HSEsol gives a (11-20) slab of rhombohedral NiLaO₃ (8.1 Å thick film) a highest spin magnetic moment among all atomic sites of 1.066 μB. DFT-PBEsol gives a (100) slab of CuBaSi (space group P4/nmm, No. 129) (6.2 Å thick film) a surface energy per unit area of 0.68 J m-2. DFT (LDA) gives a neutral vacant Br site in WTl₂Cl₄Br₂ (space group C2/m, No. 12) (36-atom supercell) a density of states within about 0.4 eV of the Fermi energy of 0.822 states/eV per atom. DFT-PBEsol gives a (001) slab of ZrCu₂S₃ (space group C2/m, No. 12) (6.4 Å thick film) a valence band maximum below the vacuum level of 4.52 eV. r2SCAN-L gives Te incorporated on the W sublattice in WAs₂ (space group C2/m, No. 12) (substitution level 1/12) (remark: doubtful: it includes the strain energy of another functional's geometry) an energy of substitution of 2.98 eV. PBEsol+D3(BJ) gives a neutral vacant Ba site in Ca₃Ba₃As₂P₄ (space group P-62m, No. 189) (36 atoms per supercell, pure elements as reference) (remark: doubtful: it includes the strain energy of another functional's geometry) a defect formation energy of 4.67 eV. MS1 gives Ag incorporated on the Hf sublattice (8-fold site) in Hf₅Ge₃ (space group P6₃/mcm, No. 193) (substitution level 1/20) (remark: doubtful: it includes the strain energy of another functional's geometry) an energy of substitution of 1.86 eV. DFT-PBEsol gives Zn₄Cu₇Ni (space group P-1, No. 2) a density of states within about 0.4 eV of the Fermi energy of 0.336 states/eV per atom. vdW-DF3-opt2 predicts that a (001) slab of IrScY (space group Pnma, No. 62) (4.3 Å thick film) has a density of states within about 0.2 eV of the Fermi energy of 0.782 states/eV per atom. DFT-PBEsol gives Se incorporated on the S sublattice (site 2 of 4) in Y₅S₇ (space group C2/m, No. 12) (substitution level 1/21) an energy of substitution of 0.58 eV. DFT-r2SCAN gives K incorporated on the La sublattice in Co₂LaBP (space group I4mm, No. 107) (substitution level 1/5) a lattice parameter along the a axis of 3.630 Å, a c of 11.07 Å, a mean distance between the dopant and its 22 nearest neighbours of 3.337 Å and a lattice volume change on a per-atom basis of 0.722 %. DFT-HSE06 predicts that a (100) slab of Nb₂CuO₆ (space group P-1, No. 2) (7.3 Å thick film) (remark: not the ground state) has a surface energy per unit area of 0.66 J m-2. SCAN+rVV10 predicts that the (001) surface of Rb4KF5 (space group I4/m) (11.1 Å film) (remark: doubtful: it includes the strain energy of another functional's geometry) has a surface energy per unit area of 0.25 J m-2. r2SCAN+rVV10 gives D88 Zr₅Si₃ a density of states within about 0.4 eV of the Fermi energy of 0.481 states/eV per atom. v2-sregTM predicts that a (11-20) slab of V₂TiC₂ (space group R-3m, No. 166) (10.3 Å thick film) has a density of states within about 0.2 eV of the Fermi energy of 0.602 states/eV per atom. DFT-r2SCAN gives a neutral vacant Si site (site 4 of 6) in NbSi₃C₄ (space group Pm, No. 6) (32-atom supercell) a density of states within about 0.4 eV of the Fermi energy of 0.126 states/eV per atom.